Calculated properties

Formula, Symmetry, Theory, Vzz(Te) [×10²¹ V/m²], Quadrupole asymmetry parameter for tellurium
IrTe₂S₆, "C2/m, #12", r2SCAN+rVV10, -19.9, 0.35